crystal, symmetry, case, method, result
CaHf3N4, "P63/mmc, #194", "Zr substituting for Hf (site 1 of 2), doped with 5.56% zirconium", DFT (PBEsol), DOS near EF (about ±0.4 eV) 0.233 states/eV per atom
L12 CrPt3, Pm-3m, "Li substituting for Cr, 1 in 8", DFT (PBEsol), DOS near EF (about ±0.4 eV) 1.067 states/eV per atom; spin polarization near EF 55.45 %; total spin magnetic moment of the cell 17.03 μ_B; maximum atom-resolved spin moment 2.667 μ_B